DFT results

## YCo₂GaO₅ (No. 194)
HSE06 results
calculated band gap: 2.96 eV